ωB97M-V//PBE0-D3(BJ) gives the gas-phase reaction YCp3(NHMe2) → YCp3 + HNMe2 (remark: not checked against measurements) a bond dissociation enthalpy at 298 K of 79.0 kJ/mol, a Gibbs energy of reaction at 298 K and 1 bar of 29 kJ/mol, a Gibbs energy of reaction at 500 K and 1 bar of -5 kJ/mol and a Gibbs energy of reaction at 700 K and 1 bar of -37 kJ/mol.
RPBE//r2SCAN+rVV10 predicts that the reaction O-H* + O-Si(SiCl3)Cl2* → (O)2Si(SiCl3)Cl* + HCl (later ligand exchange; following O-H* + Si2Cl6 → O-Si(SiCl3)Cl2* + HCl; the grafted Si is bonded to one O of the surface; SiCl3 = trichlorosilyl) on amorphous SiO<sub>2</sub> with 4.1 OH/nm² (1.45 nm² cell) (remark: not checked against measurements; one patch of a glass that a learned potential made) has a reaction energy (to the separated products, at the best site found) of 0.38 eV.
PBEsol ΔSCF on r2SCAN+rVV10 geometries gives a C atom (in CO; bonded to O, and to Ru of the surface) of the adsorbed product of the step Ni(CO)4 → Ni(CO)3* + CO* on bare Ru(0001) (coverage 0.99 per nm²) (remark: its lab check passed, but had no case like this; the product may have lower forms) a core-level C 1s binding energy (from the Fermi level, calibrated to one measured line) of 285.62 eV.
HSE06 on r2SCAN geometries predicts that an O atom (bonded to 1 In, 1 Ga and 2 Zn; 2.69 Å from the defect) at an O vacancy holding one H (charge -1; as H on metal; the missing O was bonded to 1 In and 3 Zn; nearest metals Zn at 1.7 Å, Zn at 1.9 Å, Zn at 2.6 Å, In at 3.1 Å and Ga at 3.3 Å) in InGaZnO<sub>4</sub> with an amorphous structure (remark: such values missed their lab check; a learned potential made the glass; metals trap two of the electrons, and in HSE06 such forms are almost never as stable as charge +1) has a quadrupole coupling C_Q of ¹⁷O of 2.84 MHz.
r²SCAN gives In<sub>2</sub>O<sub>3</sub> (Ia-3) doped with yttrium to 9.5×10²⁰ cm⁻³ (3.12% of the indium sites) (periodic array of neutral dopants, site beside 6 O, at the undoped r2SCAN lattice, site symmetry 2, no spin-orbit coupling) (remark: not checked against measurements; another form is close in energy, and other methods may prefer it) a shift of the valence band edge on doping (aligned at the host's cores) of -0.015 eV, a spectral weight kept by the valence band edge of 97 %, a share of the valence band edge on Y of 0.2 %, a shift of the conduction band edge on doping (aligned at the host's cores) of 0.099 eV, a spectral weight kept by the conduction band edge of 96 % and a share of the conduction band edge on Y of 0.7 %.
a collision-limit estimate on r2SCAN-D4//PBE0-D3(BJ) gives the gas-phase reaction [BH2(vinyl)]2 → 2 BH2(vinyl) (remark: not checked against measurements) a log10 of an upper bound on the high-pressure rate constant in s⁻¹ (200 °C) of 4.2, a log10 of an upper bound on the high-pressure rate constant in s⁻¹ (300 °C) of 6.9 and a log10 of an upper bound on the high-pressure rate constant in s⁻¹ (400 °C) of 8.8.
ωB97X-D3(BJ) gives gaseous CF3Cl (name: chlorotrifluoromethane) a zero-point energy of 0.415 eV, a lowest harmonic wavenumber of 348 cm-1 and a highest harmonic wavenumber of 1235 cm-1.
r2SCAN+rVV10 predicts that clean monoclinic ZrO<sub>2</sub>(-111) substrate after MoO<sub>2</sub>Cl<sub>2</sub> adsorption (coverage 0.75 per nm², intact) (remark: at best metastable, as a reacted form is lower in r2SCAN+rVV10) has a shortest bond from adsorbate Cl to surface Zr of 2.60 Å, a shortest bond from adsorbate Mo to surface O of 1.86 Å, a shortest bond from adsorbate O to surface Zr of 2.15 Å, a largest change in Mo-Cl bond length on adsorption of 0.288 Å and a largest change in Mo-O bond length on adsorption of 0.094 Å.
r2SCAN+rVV10 predicts that the reaction 1/2 Cl2(g) → Cl(surface) on Si(111):Cl (one Cl atop each top-layer Si atom) at an added Cl coverage of 5.2 per nm² (1.15 nm² cell) (remark: this method missed its lab check on metals; a rebuilt layer, which a real surface needn't reach) has a mean reaction energy (from zero up to this coverage) of -1.15 eV and a mean reaction energy (from 3.5 per nm² up to this coverage) of -1.81 eV.
r2SCAN+rVV10 predicts that antipolar orthorhombic (Pbca) ZrO<sub>2</sub> doped with 6.25 cat.% Sn (stress-free, one quasi-random Zr30Sn2O64 cell) (remark: not checked against measurements) has a computed band gap (counting any defect levels) of 4.19 eV.
r2SCAN+rVV10 gives aminated monoclinic HfO2(001), with 3.8 bridging NH2 and 3.8 bridging OH per nm², after adsorbing 3.8 HF per nm² (1.05 nm² cell) (remark: a rebuilt layer, which a real surface needn't reach; from a provisional projection; the starting surface has a lower form) a mean ICOHP of the intact back bonds to Hf before the modification (surface N bonded to 1 H of the added atoms) of -4.45 eV and a mean ICOHP of the intact back bonds to Hf after the modification (surface N bonded to 1 H of the added atoms) of -3.02 eV.
r²SCAN gives wurtzite AlN alloyed with Ca and Hf at 8.33% and 8.33% of the cation sites, respectively ((0001) film at +2% biaxial strain, one quasi-random Al40Ca4Hf4N48 cell) (remark: not checked against measurements) a lattice constant a of 3.271 Å and a lattice constant c of 4.968 Å.